{"compound": "C10H10Cl2CdN6O2", "space_group": "P-1", "system": "external pressure of 1 GPa", "method": "PET-OMat-S+D3(BJ) (machine-learned potential)", "lowest optical phonon at the zone centre (negative if imaginary) [cm⁻¹]": 35.43}
{"compound": "intermetallic TiCo3CuAl", "space_group": "Amm2", "method": "EAM (force field)", "lowest optical phonon at the zone centre (negative if imaginary) [cm⁻¹]": -32.35}
{"compound": "CoCu4Al2", "space_group": "I4mm", "method": "MACE-MPA-0 (machine-learned potential)", "lowest optical phonon at the zone centre (negative if imaginary) [cm⁻¹]": 64.04}
{"compound": "tin vanadium sulfide SnVS4", "space_group": "P-3m1", "method": "rVV10", "lowest optical phonon at the zone centre (negative if imaginary) [cm⁻¹]": -166.7}